{"compound": "Pmmn Cu₃Sn(100) grown on Fm-3m K₂Se(111)", "method": "r²SCAN+rVV10", "shortest interfacial contact distance [Å]": 2.89, "interface dipole [eV]": 2.45}
{"compound": "Pm-3m BaNbO₃(111) grown on R-3 CaSnF₆(01-12)", "method": "r²SCAN+rVV10", "shortest interfacial contact distance [Å]": 2.07, "interface dipole [eV]": -0.151}